Simulation summary

At the PBEsol level, trigonal Cd2SrH6 (No. 162) shows a volume of 14 Å³/atom. At the r2SCAN+D4 level, orthorhombic AuMgCsSe2 (No. 67) shows a mean electronic relative permittivity of 4.658 and a long-wavelength refractive index (mean over directions) of 2.158. At the r2SCAN level, triclinic HgCoC4N4Se3S (No. 1) shows a density of 3.450 g/cm³, a mean distance to the nearest neighbour of 1.493 Å, a lattice constant a of 4.838 Å, a lattice constant b of 8.263 Å, a lattice constant c of 8.289 Å and a mean distance from the Co site to its 4 nearest neighbours of 1.919 Å. According to optB88-vdW+U, tetragonal CoFeLaP2 (No. 119) has a density of states within about 0.2 eV of the Fermi level of 0.557 states/eV per atom. At the WC level, stannite SnZnAg2S4 ((001) in-plane biaxial strain of +1.5%, no out-of-plane cell relaxation) (remark: without LO-TO splitting) shows a top optical phonon of 317 cm-1. According to PBEsol+SOC, rhombohedral MnPdO2 (No. 166) has a density of states within about 0.2 eV of the Fermi level of 0.596 states/eV per atom, a largest spin moment on one atom of 3.114 μB and a largest orbital moment on one atom, in size of 0.021 μB. According to PBEsol, monoclinic AlGa2B2P5 (No. 8) has a longitudinal speed of sound in a polycrystal of 7.621 km/s, a transverse speed of sound in a polycrystal of 4.545 km/s and an elastic Debye temperature of 590.1 K. According to r2SCAN, monoclinic Zn2Cd2Mg2TeSe5 (No. 6) has a mean electron mass of 0.14 m_e. At the PET-OMat-S (machine-learned potential) level, LiRuPdIn (F-43m) shows a volume of 16 Å³/atom. According to LDA, LaMo2Ga2C (P4/mmm) (remark: doubtful: it includes the strain energy of another functional's geometry) has an energy of formation of -0.4 eV/atom. As measured, AuI (P42/ncm) has a density of 8.25 g/cm³ (293 K, pycnometry). According to r2SCAN, cubic AuI (No. 216) has a lattice constant a of 6.462 Å, a density of 7.973 g/cm³, a mean distance to the nearest neighbour of 2.798 Å and a mean distance from Au to its 4 nearest neighbours of 2.798 Å. At the HSE06 level, tetragonal B2PAs (No. 115) (shear strain of +4.5% between the [100] and [001] directions) shows a calculated smallest direct gap of 1.912 eV. According to B1WC, tetragonal SnCa3Te4 (No. 121) has a calculated band gap of 1.8 eV. At the PBEsol level, hexagonal Zn3Cu2Sc3 (No. 189) shows an energy of formation of -0.3 eV/atom. At the SCAN+rVV10 level, orthorhombic ordered Ta0.5Nb1.5Sn (No. 38) shows a volume of 19 Å³/atom. At the PBEsol level, orthorhombic YLaO3 (No. 62) (biaxial ε∥ = -2.4%, (001) plane) shows a lowest optical phonon at the zone centre (negative if imaginary) of 32.39 cm⁻¹, a mean electronic relative permittivity of 4.695 and a long-wavelength refractive index (mean over directions) of 2.167.